Within HISS, the point defect Zn(La) in hexagonal La2O3 (space group P-3m1, trigonal) (overall spin moment 1 μB when the defect charge is 0, 0 μB when it is -1) (remark: the same atoms are lower as another defect) is found to have a mass-weighted displacement ΔQ between the charge states (0/-1) of 3.66 amu^½ Å and a largest displacement of an atom between the charge states (0/-1) of 0.24 Å.

The point defect F(O) in monoclinic HfO2 (3-coordinate O site, mean O–Hf bond length 2.08 Å, spin-only moments 0 μB (charge +1) and 1 μB (charge 0)) was studied in DD-r2SCAN, where its mass-weighted displacement ΔQ between the charge states (+1/0) equals 2.46 amu^½ Å and its largest displacement of an atom between the charge states (+1/0) equals 0.20 Å.

Re on Si's site in β-Si3N4 (space group P63/m) (net spin 1 μB at charge -4 and 2 μB at charge -5, in a metastable form at charge -5) was studied in DFT-r2SCAN (remark: one charge is never the lowest (negative U); an unsure charge correction; one charge would lose its carrier to a band), where its mass-weighted displacement ΔQ between the charge states (-4/-5) equals 4.09 amu^½ Å and its largest displacement of an atom between the charge states (-4/-5) equals 0.53 Å.

The point defect v(O) in sinoite (Si2N2O) (overall spin moment 0 μB when the defect charge is +2, 1 μB when it is +1) was studied in HISS (remark: one charge is never the lowest (negative U)), where its mass-weighted displacement ΔQ between the charge states (+2/+1) equals 4.25 amu^½ Å and its largest displacement of an atom between the charge states (+2/+1) equals 0.51 Å.

Within DD-r2SCAN, the point defect Na(Ga) in wurtzite GaN (space group P63mc, hexagonal) (overall spin moment 2 μB when the defect charge is 0, 1 μB when it is -1) is found to have a mass-weighted displacement ΔQ between the charge states (0/-1) of 1.74 amu^½ Å and a largest displacement of an atom between the charge states (0/-1) of 0.11 Å.

The point defect P(O) in alpha-Al2O3 (space group R-3c, rhombohedral) (overall spin moment 0 μB when the defect charge is +1, 1 μB when it is 0) was studied in HISS, where its mass-weighted displacement ΔQ between the charge states (+1/0) equals 3.86 amu^½ Å and its largest displacement of an atom between the charge states (+1/0) equals 0.61 Å.

a non-bridging O bonded to one Hf near the a-HfO2/1L MoS2 interface (in the amorphous HfO2, 2.0 Å away from interface 1) was studied in HSE06+D3(BJ) (remark: one site in one model; this method missed its lab check; includes rebonding), where its mass-weighted displacement ΔQ between the charge states (+1/-1) equals 14.4 amu^½ Å.

The point defect B(i) in diamond cubic Si (overall spin moment 1 μB when the defect charge is 0, 0 μB when it is -1) was studied in DFT-HSE06 (remark: one charge is never the lowest (negative U)), where its mass-weighted displacement ΔQ between the charge states (0/-1) equals 2.18 amu^½ Å and its largest displacement of an atom between the charge states (0/-1) equals 0.26 Å.

Within HISS, the point defect Se(Ge) in Ge-I (overall spin moment 1 μB when the defect charge is +1, 0 μB when it is 0) is found to have a mass-weighted displacement ΔQ between the charge states (+1/0) of 0.51 amu^½ Å and a largest displacement of an atom between the charge states (+1/0) of 0.01 Å.

Within DFT-r2SCAN, the H(i)-N(i) complex in 4H-SiC (overall spin moment 1 μB when the defect charge is +1, 0 μB when it is 0) is found to have a mass-weighted displacement ΔQ between the charge states (+1/0) of 0.66 amu^½ Å and a largest displacement of an atom between the charge states (+1/0) of 0.05 Å.

The Mg(Si)-H(i) complex in low quartz (SiO2) (overall spin moment 1 μB when the defect charge is 0, 0 μB when it is -1) was studied in DFT-r2SCAN, where its mass-weighted displacement ΔQ between the charge states (0/-1) equals 3.27 amu^½ Å and its largest displacement of an atom between the charge states (0/-1) equals 0.57 Å.

an O vacancy near the interface of amorphous Al2O3 on amorphous InGa3Zn2O8 (5.2 Å into the amorphous Al2O3 from interface 1, at a site bonded to 4 Al) was studied in DFT-HSE06 (remark: one site in one model; one charge is only metastable; a lower structure may be missing; this method missed its lab check; includes rebonding), where its mass-weighted displacement ΔQ between the charge states (+2/0) equals 9.0 amu^½ Å.

Within DFT-HSE06, a vacant O site near the interface of orthorhombic-phase Hf0.5Zr0.5O2(100) on amorphous SiO2 (0.3 Å into the orthorhombic Hf0.5Zr0.5O2 from interface 2, at a site bonded to 1 Hf + 1 Si + 1 Zr) (remark: one site in one model; the defect moves or rebonds away from this site; this method missed its lab check; includes rebonding) is found to have a mass-weighted displacement ΔQ between the charge states (+2/0) of 13.6 amu^½ Å.

Within DFT-HSE06, interstitial O near the interface of amorphous Al2O3 on amorphous InGaZnO4 (0.8 Å into the amorphous InGaZnO4 from interface 1, bonded to 1 O at charge +2, bonded to 1 Al + 1 Ga + 1 Zn at charge -2) (remark: one site in one model; a metastable level; this method missed its lab check; includes rebonding) is found to have a mass-weighted displacement ΔQ between the charge states (+1/0) of 11.8 amu^½ Å.

an As dangling bond (backed by one As, one Ga and one In) near the interface of Al2O3 on As-terminated In0.5Ga0.5As(001) (1.3 Å into the In0.5Ga0.5As from interface 2, the lower As-terminated (001) face of In0.5Ga0.5As against Al2O3) was studied in DFT-HSE06 (remark: one site in one model; a metastable level; the defect moves or rebonds away from this site; this method failed its lab check on Si and SiC; includes rebonding), where its mass-weighted displacement ΔQ between the charge states (+1/0) equals 13.3 amu^½ Å.

The point defect Si(Zr) in monoclinic ZrO2 (space group P21/c, monoclinic) (spin state with total moment 0 μB for defect charge 0 and 1 μB for defect charge -1, metastable form of the defect at charge 0) was studied in DD-r2SCAN, where its mass-weighted displacement ΔQ between the charge states (0/-1) equals 5.67 amu^½ Å and its largest displacement of an atom between the charge states (0/-1) equals 0.56 Å.

oxygen vacancy near the a-HfO2/a-Al2O3 interface (a-Al2O3 side, 5.1 Å from interface 2, site with 3 Al nearest neighbors) was studied in DFT-HSE06 (remark: one site in one model; not converged with the cell's size; a lower structure may be missing; this method missed its lab check; includes rebonding), where its mass-weighted displacement ΔQ between the charge states (+2/0) equals 13.3 amu^½ Å.

The v(Ge)-F(i) complex in zinc blende SiGe (ordered alloy, total magnetic moment 2 μB for q = -1 and 1 μB for q = -2) was studied in DFT-r2SCAN (remark: the spin is unsure; one charge would lose its carrier to a band), where its mass-weighted displacement ΔQ between the charge states (-1/-2) equals 2.51 amu^½ Å and its largest displacement of an atom between the charge states (-1/-2) equals 0.13 Å.

Within HISS, the point defect Mo(In) in bixbyite In2O3 (space group Ia-3, cubic) (6-coordinate In site, mean In–O bond length 2.19 Å, spin-only moments 0 μB (charge +3) and 1 μB (charge +2)) is found to have a mass-weighted displacement ΔQ between the charge states (+3/+2) of 1.95 amu^½ Å and a largest displacement of an atom between the charge states (+3/+2) of 0.11 Å.

Within DFT-HSE06, the point defect Li(Zn) in ZnGaInO4 (space group P2/m, monoclinic) (ordered cations, spin moment of 1 μB in the 0 charge state and 0 μB in the -1 charge state) is found to have a mass-weighted displacement ΔQ between the charge states (0/-1) of 4.19 amu^½ Å and a largest displacement of an atom between the charge states (0/-1) of 0.32 Å.

The point defect Cu(C) in cubic diamond (C) (overall spin moment 2 μB when the defect charge is +1, 3 μB when it is 0) was studied in HISS (remark: the spin is unsure), where its mass-weighted displacement ΔQ between the charge states (+1/0) equals 0.92 amu^½ Å and its largest displacement of an atom between the charge states (+1/0) equals 0.10 Å.

Within DFT-HSE06, one Si atom replacing C in the vicinity of the SiO2/4H-SiC(11-20) interface (0.3 Å into the 4H-SiC from interface 2, at a site bonded to 1 O + 3 Si) (remark: one site in one model; one charge is only metastable; includes a wider rearrangement of the stack; this method missed its lab check; includes rebonding) is found to have a mass-weighted displacement ΔQ between the charge states (0/-2) of 17.4 amu^½ Å.

The point defect S(O) in rock salt MgO (overall spin moment 0 μB when the defect charge is +2, 1 μB when it is +1) was studied in DD-r2SCAN, where its mass-weighted displacement ΔQ between the charge states (+2/+1) equals 4.61 amu^½ Å and its largest displacement of an atom between the charge states (+2/+1) equals 0.81 Å.

Within DFT-HSE06, interstitial H near the interface of amorphous Al2O3 on amorphous In3GaZn2O8 (2.5 Å into the amorphous In3GaZn2O8 from interface 1, bonded to 1 O at charge +1, bonded to 1 O at charge -1) (remark: one site in one model; one charge is only metastable; the glass itself may hold the carrier; the H stays a proton, with its electrons on the stack's own atoms; this method missed its lab check; includes rebonding) is found to have a mass-weighted displacement ΔQ between the charge states (+1/-1) of 14.1 amu^½ Å.